Computed values

We ran transition-state theory on r²SCAN+rVV10 on a single Co adatom at an A step (with a square microfacet) of Cu(111) (remark: this method missed its lab check on barriers) and found that its k_hop,down per path (T = 25 °C) is 4.9 s⁻¹, its k_hop,down per path (T = 100 °C) is 1100 s⁻¹, its k_hop,down per path (T = 250 °C) is 520000 s⁻¹ and its k_hop,down per path (T = 400 °C) is 1.6e+07 s⁻¹.